Q: What does MEAM (force field) give for Co₆Pd (C2/m, no. 12)?
A: The bulk modulus B is 235 GPa.

Q: What does Stillinger-Weber (force field) give for ordered Cd₀.₇₅Hg₀.₂₅S₀.₅Se₀.₅ (Cm, no. 8)?
A: The bulk modulus B is 57 GPa.